Computed values

Task: estimate the r2SCAN result for an O atom (neighbours Ga at 1.86 Å (which has 4 O), Ga at 1.88 Å (4 O), In at 2.20 Å (5 O); 2.41 Å from the defect) at an O vacancy (charge +2; the missing O was bonded to 2 Ga and 1 Zn; nearest metals Ga at 1.6 Å, Zn at 1.9 Å, Zn at 2.5 Å, Ga at 2.8 Å and Zn at 3.1 Å) in amorphous-phase InGaZnO4 (remark: such values missed their lab check; a learned potential made the glass; includes a lasting rearrangement of the glass).
Answer: quadrupole coupling C_Q of ¹⁷O 6.05 MHz and field-gradient asymmetry η 0.27

Task: estimate the HSE06 on r²SCAN geometries result for an O atom (bonded to 1 In and 3 Ga; 2.50 Å from the defect) at an O vacancy holding one H (charge -1; as H on metal; the missing O was bonded to 1 In and 2 Ga; nearest metals Ga at 1.9 Å, Ga at 2.0 Å, In at 2.2 Å, In at 3.1 Å and Ga at 3.2 Å) in amorphous oxide of In and Ga in the atomic ratio 1:1 (remark: such values missed their lab check; a learned potential made the glass; it may ionize in a larger cell; metals trap two of the electrons, and in HSE06 such forms are almost never as stable as charge +1).
Answer: quadrupole coupling C_Q of ¹⁷O 3.54 MHz

Task: estimate the LAK on r²SCAN geometries result for an O atom (neighbours Zn at 1.88 Å (which has 4 O), Zn at 1.94 Å (3 O), In at 2.11 Å (5 O), Zn at 2.41 Å (5 O); 3.21 Å from the defect) at an O vacancy (charge 0; the missing O was bonded to 1 Ga and 3 Zn; nearest metals Zn at 1.5 Å, Zn at 1.6 Å, Zn at 1.9 Å, Ga at 2.6 Å and Zn at 3.1 Å) in a-In–Ga–Zn–O with cation ratio In:Ga:Zn = 1:3:6 (remark: such values missed their lab check; a learned potential made the glass; includes a lasting rearrangement of the glass).
Answer: quadrupole coupling C_Q of ¹⁷O 3.98 MHz and field-gradient asymmetry η 0.46

Q: What does LAK on r²SCAN geometries give for an O atom (bonded to 1 In and 2 Zn; to 1 In and 3 Zn without the defect; 3.20 Å from the defect) at interstitial H (charge -1; as a hydroxyl; nearest metals Zn at 2.4 Å, Zn at 2.5 Å, Zn at 2.6 Å, In at 2.8 Å and Zn at 3.1 Å) in amorphous In-Ga-Zn oxide (In:Ga:Zn = 1:1:2) (remark: such values missed their lab check; a learned potential made the glass; it may ionize in a larger cell; metals trap two of the electrons, and in HSE06 such forms are almost never as stable as charge +1)?
A: The quadrupole coupling C_Q of ¹⁷O is 4.19 MHz.

Q: What does HSE06 on r²SCAN geometries give for an O atom (bonded to 1 In and 3 Zn; 2.88 Å from the defect) at interstitial H (charge -1; as H on metal; nearest metals Zn at 1.6 Å, Zn at 1.7 Å, Zn at 2.6 Å, Zn at 2.6 Å and Zn at 2.8 Å) in amorphous In-Zn oxide (In:Zn = 1:3) (remark: such values missed their lab check; a learned potential made the glass; usually not the lowest form at this charge; includes a lasting rearrangement of the glass)?
A: The quadrupole coupling C_Q of ¹⁷O is 1.40 MHz.

Q: What does HSE06 on r²SCAN geometries give for an O atom (bonded to 2 In and 1 Ga; 2.65 Å from the defect) at interstitial H (charge -1; as a hydroxyl; nearest metals Ga at 2.4 Å, In at 2.7 Å, In at 2.7 Å, In at 2.8 Å and In at 2.8 Å) in a-In–Ga–Zn–O with cation ratio In:Ga:Zn = 2:1:1 (remark: such values missed their lab check; a learned potential made the glass; metals trap two of the electrons, and in HSE06 such forms are almost never as stable as charge +1)?
A: The quadrupole coupling C_Q of ¹⁷O is 5.39 MHz.

Task: estimate the HSE06 on r²SCAN geometries result for an O atom (bonded to 1 Ga and 2 Zn; 3.75 Å from the defect) at an O vacancy (charge 0; the missing O was bonded to 1 Ga and 2 Zn; nearest metals Zn at 1.4 Å, Ga at 1.5 Å, Zn at 2.2 Å, Ga at 3.2 Å and Ga at 3.5 Å) in amorphous oxide of Ga and Zn in the atomic ratio 1:2 (remark: such values missed their lab check; a learned potential made the glass).
Answer: quadrupole coupling C_Q of ¹⁷O 5.90 MHz

Q: What does HSE06 on r²SCAN geometries give for an O atom (bonded to 1 Ga and 3 Zn; 3.13 Å from the defect) at interstitial H (charge -1; as a hydroxyl; nearest metals Zn at 2.5 Å, Zn at 2.5 Å, Zn at 2.6 Å, Zn at 2.6 Å and Zn at 3.1 Å) in amorphous oxide of Ga and Zn in the atomic ratio 1:5 (remark: such values missed their lab check; a learned potential made the glass; metals trap two of the electrons, and in HSE06 such forms are almost never as stable as charge +1; includes a lasting rearrangement of the glass)?
A: The quadrupole coupling C_Q of ¹⁷O is -2.70 MHz.

Task: estimate the HSE06 on r²SCAN geometries result for an O atom (bonded to 3 In and 1 Zn; 3.09 Å from the defect) at interstitial H (charge -1; as H on metal; nearest metals Zn at 1.8 Å, In at 2.0 Å, In at 2.1 Å, Zn at 3.2 Å and In at 3.3 Å) in a-In–Ga–Zn–O with cation ratio In:Ga:Zn = 10:1:1 (remark: such values missed their lab check; a learned potential made the glass; usually not the lowest form at this charge).
Answer: quadrupole coupling C_Q of ¹⁷O -1.52 MHz

Q: What does LAK on r²SCAN geometries give for an O atom (bonded to 2 In and 1 Ga; 3.65 Å from the defect) at an O vacancy holding one H (charge +1; as H on metal; the missing O was bonded to 3 In and 1 Ga; nearest metals Ga at 1.7 Å, In at 2.2 Å, In at 2.5 Å, Ga at 3.3 Å and In at 3.4 Å) in amorphous oxide of In and Ga in the atomic ratio 3:1 (remark: such values missed their lab check; a learned potential made the glass)?
A: The quadrupole coupling C_Q of ¹⁷O is 4.27 MHz.

Q: What does HSE06 on r²SCAN geometries give for an O atom (bonded to 2 In and 1 Ga; 2.43 Å from the defect) at interstitial H (charge -1; as H on metal; nearest metals Zn at 1.6 Å, Zn at 1.7 Å, In at 2.6 Å, In at 2.7 Å and In at 3.5 Å) in amorphous In-Ga-Zn oxide (In:Ga:Zn = 3:1:1) (remark: such values missed their lab check; a learned potential made the glass; usually not the lowest form at this charge; includes a lasting rearrangement of the glass)?
A: The quadrupole coupling C_Q of ¹⁷O is 2.94 MHz.

Task: estimate the LAK on r²SCAN geometries result for an O atom (of a hydroxyl; neighbours Ga at 1.87 Å (which has 4 O), Ga at 1.95 Å (5 O); H at 1.002 Å; 1.0 Å from the defect) at interstitial H (charge +1; as a hydroxyl; nearest metals Ga at 2.4 Å, Ga at 2.4 Å, Ga at 2.7 Å, Ga at 2.7 Å and Ga at 2.7 Å) in amorphous-phase Ga2O3 (remark: such values missed their lab check; a learned potential made the glass; the sign means little, as η is near 1).
Answer: quadrupole coupling C_Q of ¹⁷O 6.13 MHz and field-gradient asymmetry η 0.93

Q: What does HSE06 on r²SCAN geometries give for an O atom (bonded to 1 In and 2 Ga; 3.11 Å from the defect) at interstitial H (charge +1; as a hydroxyl; nearest metals Ga at 2.4 Å, In at 2.7 Å, Ga at 2.8 Å, Ga at 3.0 Å and In at 3.2 Å) in amorphous oxide of In and Ga in the atomic ratio 2:1 (remark: such values missed their lab check; a learned potential made the glass)?
A: The quadrupole coupling C_Q of ¹⁷O is 2.30 MHz.

Task: estimate the r2SCAN result for an O atom (bonded to 2 In and 2 Zn at 1.91 to 2.34 Å) in a-In–Ga–Zn–O with cation ratio In:Ga:Zn = 5:1:3 (quenched sample no. 4, free of defects) (remark: such values missed their lab check; a learned potential made the glass).
Answer: quadrupole coupling C_Q of ¹⁷O 3.99 MHz and field-gradient asymmetry η 0.47

Q: What does HSE06 on r²SCAN geometries give for an O atom (bonded to 3 In at 2.10 to 2.13 Å) in amorphous-phase In2O3 (quenched sample no. 1, free of defects) (remark: such values missed their lab check; a learned potential made the glass)?
A: The quadrupole coupling C_Q of ¹⁷O is 4.54 MHz.

Q: What does r2SCAN give for an O atom (bonded to 2 In, 1 Ga and 1 Zn; 3.81 Å from the defect) at an O vacancy (charge +2; the missing O was bonded to 2 In and 1 Ga; nearest metals In at 2.4 Å, Ga at 2.6 Å, Ga at 2.8 Å, In at 3.0 Å and Ga at 3.2 Å) in a-In–Ga–Zn–O with cation ratio In:Ga:Zn = 1:2:1 (remark: such values missed their lab check; a learned potential made the glass)?
A: The quadrupole coupling C_Q of ¹⁷O is 1.08 MHz and the field-gradient asymmetry η is 0.13.

Q: What does r²SCAN with semicore states give for an O atom (bonded to 3 In and 1 Zn at 2.02 to 2.28 Å) in a-In–Ga–Zn–O with cation ratio In:Ga:Zn = 2:2:1 (quenched sample no. 7, free of defects) (remark: such values missed their lab check; a learned potential made the glass)?
A: The quadrupole coupling C_Q of ¹⁷O is -2.08 MHz.

Task: estimate the LAK on r²SCAN geometries result for an O atom (bonded to 4 Zn; 3.44 Å from the defect) at interstitial H (charge -1; as H on metal; nearest metals Zn at 1.7 Å, Zn at 1.9 Å, Zn at 2.3 Å, Zn at 2.6 Å and Zn at 3.1 Å) in amorphous oxide of In and Zn in the atomic ratio 1:5 (remark: such values missed their lab check; a learned potential made the glass; usually not the lowest form at this charge).
Answer: quadrupole coupling C_Q of ¹⁷O -1.85 MHz

Q: What does HSE06 on r²SCAN geometries give for an O atom (bonded to 3 In and 1 Ga at 1.89 to 2.64 Å) in a-In–Ga–Zn–O with cation ratio In:Ga:Zn = 3:1:2 (quenched sample no. 5, free of defects) (remark: such values missed their lab check; a learned potential made the glass)?
A: The quadrupole coupling C_Q of ¹⁷O is 3.94 MHz.

Task: estimate the r2SCAN result for an O atom (bonded to 3 In and 1 Zn; 2.65 Å from the defect) at interstitial H (charge -1; as H on metal; nearest metals Ga at 1.6 Å, Zn at 2.0 Å, In at 2.7 Å, Zn at 3.0 Å and Zn at 3.3 Å) in a-In–Ga–Zn–O with cation ratio In:Ga:Zn = 4:2:3 (remark: such values missed their lab check; a learned potential made the glass; usually not the lowest form at this charge).
Answer: quadrupole coupling C_Q of ¹⁷O 2.43 MHz and field-gradient asymmetry η 0.79

Q: What does r²SCAN with semicore states give for an O atom (bonded to 4 In at 2.08 to 2.50 Å) in a-In–Ga–Zn–O with cation ratio In:Ga:Zn = 4:1:1 (quenched sample no. 2, free of defects) (remark: such values missed their lab check; a learned potential made the glass)?
A: The quadrupole coupling C_Q of ¹⁷O is -2.53 MHz.

Task: estimate the LAK on r²SCAN geometries result for an O atom (bonded to 1 In, 1 Ga and 2 Zn at 1.93 to 2.11 Å) in a-In–Ga–Zn–O with cation ratio In:Ga:Zn = 2:1:2 (quenched sample no. 3, free of defects) (remark: such values missed their lab check; a learned potential made the glass).
Answer: quadrupole coupling C_Q of ¹⁷O 2.06 MHz

Q: What does r2SCAN give for an O atom (bonded to 2 In and 1 Ga at 1.79 to 2.13 Å) in amorphous oxide of In and Ga in the atomic ratio 1:5 (quenched sample no. 2, free of defects) (remark: such values missed their lab check; a learned potential made the glass)?
A: The quadrupole coupling C_Q of ¹⁷O is 4.91 MHz and the field-gradient asymmetry η is 0.57.

Q: What does LAK on r²SCAN geometries give for an O atom (bonded to 3 Ga; 3.75 Å from the defect) at interstitial H (charge +1; as a hydroxyl; nearest metals Ga at 2.5 Å, Zn at 2.6 Å, Ga at 2.8 Å, Ga at 3.4 Å and Zn at 3.5 Å) in amorphous Ga-Zn oxide (Ga:Zn = 5:1) (remark: such values missed their lab check; a learned potential made the glass; includes a lasting rearrangement of the glass)?
A: The quadrupole coupling C_Q of ¹⁷O is 5.01 MHz.